RPBE at r2SCAN's lattice run on 4H-SiC (P6_3mc, hexagonal), complex of a Si-on-C antisite and Cl on the C site, polytype 4H, defect charge +3, local symmetry C1 finished: ⟨d(Si–Si)⟩ over 4 Si neighbors of the defect Si = 2.147 angstrom
PBEsol at r2SCAN's lattice run on diamond cubic Si (Fd-3m), Sn on Si's site next to interstitial Si, charge +2, C2v symmetry finished: mean Si–Si distance (defect Si to 4 neighbours, 64-site cell, 1 k-point) = 2.479 angstrom